PET-OMat-S (machine-learned potential) gives monoclinic MgS₂Te₂Zn₃ [Pm] an incompressibility of 48 GPa.
GGA-PBEsol predicts that an Ag substitutional on Ru (site 2 of 3) in tetragonal RhRu₃Y₄ [P4/mmm] (site fraction 1/12) has a ΔE_sub of -0.7 eV.
r²SCAN gives the neutral B vacancy (site 1 of 3) in orthorhombic B₄MoNbTa₂ [Amm2] (24 atoms/cell) a D(E) averaged from about 0.4 eV below to about 0.4 eV above EF of 0.258 states/eV per atom.
HSE predicts that the (0001) surface of Rb2KAs [P63/mmc] (10.7 Å film) has an E_vac − E_CBM of 1.6 eV.
r²SCAN0 predicts that a neutral Al vacancy (site 4 of 5) in Al5PAs2Sb2 [R3m] (70-atom cell) has a theoretical largest energy gap near the Fermi level of 0.877 eV and a largest local spin magnetic moment μ_spin of 0.363 μ_B.
r²SCAN predicts that an Ag substitutional on Rh in cubic InMgRh₂ [Fm-3m] (site fraction 1/16) has a cell parameter a of 6.315 Å, an average distance from the dopant site to its 8 nearest neighbors of 2.797 Å and a ΔV_atom/V_atom of 0.889 %.
PET-OMat-S (machine-learned potential) predicts that hexagonal C₂InSSc₄ [P-6m2] has an average volume per atom of 17 Å^3/atom.
rVV10 predicts that Ge substituting for Te (3-fold site) in SnSb2Te4 [R-3m] (1 in 16) has a theoretical largest energy gap near the Fermi level of 0.226 eV and a theoretical highest occupied to lowest unoccupied eigenvalue gap of 0.000 eV.